Calculated properties

a-InGaZnO$_4$ (low density, 5.53 g/cc), O atom (bonded to 1 In and 2 Ga at 1.83 to 2.22 Å), defect-free, melt-quenched sample 1 by HSE06 on r2SCAN geometries (remark: such values missed their lab check; a learned potential made the glass) -> ¹⁷O quadrupolar coupling constant C_Q 4.34 MHz